With DFT (r2SCAN), we obtain for the (100) facet of ScRhCuSi2 (#119) (7.7 Å film) a surface energy of 1.82 J/m2. Calculations on Ba substituting for Mg in MgRh2 (Fd-3m) (1 in 8) with DFT-LDA yield a density of states within about 0.4 eV of the Fermi level of 0.996 states/eV per atom. With hybrid DFT (HSE06), we obtain for the (010) facet of Ba2PtAuAl4 (#38) (8.5 Å film) (remark: doubtful: it includes the strain energy of another functional's geometry) a surface energy of 1.04 J/m2. Calculations on a neutral O vacancy (site 2 of 3) in Ca2Cr3O8 (C2/m) (26-atom cell) with DFT (r2SCAN) (remark: doubtful: the average over energy may be far from the value at the Fermi level itself, and can even change the other way) yield a density of states within about 0.4 eV of the Fermi level of 0.287 states/eV per atom. Calculations on the (110) facet of FePt4 (#87) (8.7 Å film) with PBEsol+DMFT yield a largest lasting moment of a d shell in the paramagnet of 2.915 μB and a largest instantaneous moment of a d shell of 3.058 μB. With hybrid DFT (HSE06), we obtain for Hg replacing Al (HgAl) in NiCu2Al (#123) (1 in 8) a density of states within about 0.4 eV of the Fermi level of 0.322 states/eV per atom. With r²SCAN+D3(BJ)-ATM, we obtain for ZrTiPd (#123) a volume of 17.8 Å³/atom. Calculations on A15 Ta3Sn with hybrid DFT (HSE06) yield a density of states within about 0.4 eV of the Fermi level of 0.779 states/eV per atom. Calculations on As substituting for Se (3-fold site) in a sheet of Bi2Sb2Se3Te3 (1 in 6) with optB86b-vdW (remark: doubtful) yield a work function of 5.38 eV. With DFT (r2SCAN), we obtain for the (100) facet of Rh3GeBi2 (#36) (5.8 Å film) a work function of 4.26 eV. Calculations on a neutral Si vacancy (10-fold site) in TiTaNi2Si2 (Amm2) (24-atom cell) with rev-vdW-DF2 yield a density of states within about 0.4 eV of the Fermi level of 0.672 states/eV per atom. Calculations on Ba4Sr2Ca3 (#12) with DFT (r2SCAN) yield a density of states within about 0.2 eV of the Fermi level of 1.506 states/eV per atom.